Compound; Space group; Case; Method; Result
ZnCuPd3(001) surface; Cmcm; film thickness 8.1 Å; GAM; near-Fermi-level density of states (DOS, window half-width ≈ 0.2 eV) 0.345 states/eV per atom
GaInPt4Y2; P-3m1; Zn_Pt (next to 3 Ga, 4 Pt and 4 Y), doped with 25% zinc; DFT (r2SCAN); near-Fermi-level density of states (DOS, window half-width ≈ 0.4 eV) 0.398 states/eV per atom
ordered Cd0.75Zn0.25S; Pm; S_i[0], 32 atoms per supercell; DD-r2SCANH; "theoretical largest gap near E_F 2.200 eV; theoretical occupied-unoccupied gap 2.200 eV"
In3GaSb4; I-42m; -; BEEF-vdW; theoretical occupied-unoccupied gap 0.000 eV